When a C atom (in C2H6In; bonded to 3 H and In; one of 2 alike) of the adsorbed product of the step O-H* + InMe3 → O-InMe2* + CH4 on α-quartz SiO2(0001) with a geminal silanol density of 9.7 nm⁻² (coverage 0.70 per nm²) is calculated with r²SCAN ΔSCF on r²SCAN+rVV10 geometries (remark: not checked against measurements; the product may have lower forms), the shift in carbon 1s binding energy from that of carbon bonded to 3 H and In in trimethylindium vapour is 0.06 eV, the initial-state term of the C 1s BE shift, ref. C bonded to 3 H and In in gaseous InMe3 is 0.76 eV and the ΔEFS, final-state part of the C 1s CLS referenced to C bound to 3 H and In in gaseous In(CH3)3 is -0.70 eV.
We ran HSE06 ΔSCF on r²SCAN+rVV10 geometries on a C atom (in a molecule with no bond to the surface; bonded to 2 H, N and C) of intact adsorbed (3-aminopropyl)triethoxysilane on β-Si3N4(0001) slab terminated by 6.0 NH2 and 6.0 NH per square nanometer of surface (coverage 0.67 per nm²) (remark: not checked against measurements) and found that its core-level C 1s binding-energy shift (relative to C bonded to 2 H, N and C in gaseous APTES) is -0.96 eV.
We ran PBEsol ΔSCF on r²SCAN+rVV10 geometries on a C atom (bonded to 3 H and N; one of 2 alike) of intact adsorbed HNMe2 on clean monoclinic HfO2(-111) surface (coverage 0.76 per nm²) (remark: not checked against measurements) and found that its ΔEB(C 1s) vs. C bonded to 3 H and N in gas-phase HNMe2 is -0.15 eV.